At the DFT (r2SCAN) level, monoclinic SrAuSn2 intermetallic (P21/m, monoclinic) shows a N(EF) with SOC of 0.30 per eV per atom. At the DFT (r2SCAN) level, triclinic Ag3Mo3O13As (P-1, triclinic) shows an energy offset between the first and second valence bands of 0.00 eV.